Computed values

Calculations on ytterbium bismuth oxide (Yb4Bi3O12) (No. 1) with r²SCAN yield an energy of formation of -2.36 eV/atom.
With r2SCAN+rVV10, we obtain for cesium lead plutonium chloride (CsPbPuCl6) (No. 1) an energy of formation of -2.10 eV/atom.
With r²SCAN, we obtain for Gd1 O8 P2 Rb3 (No. 164) an energy of formation of -2.77 eV/atom.
With r²SCAN, we obtain for nickel platinum arsenide (NiPtAs4) (No. 14) an energy of formation of -0.41 eV/atom.
With r²SCAN, we obtain for the Fe-Rh-Ir compound Fe2RhIr9 (No. 123) an energy of formation of -0.06 eV/atom.
Calculations on F7 In3 Si1 (No. 8) with r2SCAN+rVV10 yield an energy of formation of -2.58 eV/atom.
Calculations on Pd2ZrAl (R-3m) with r²SCAN yield an energy of formation of -0.83 eV/atom.
With r²SCAN, we obtain for zirconium cobalt phosphide (ZrCo3P2) (No. 12) an energy of formation of -0.84 eV/atom.
With r²SCAN, we obtain for yttrium zirconium rhodium silicide (Y3Zr3Rh9Si2) (No. 189) an energy of formation of -1.00 eV/atom.
With r2SCAN+rVV10, we obtain for C10H4F2I2N2 (C2/c) an energy of formation of -0.09 eV/atom.
With r²SCAN, we obtain for the Sr-Ag compound Sr2Ag17 (No. 166) an energy of formation of -0.11 eV/atom.
With r²SCAN, we obtain for the La-Cu-Ag compound La2Cu15Ag2 (No. 166) an energy of formation of -0.07 eV/atom.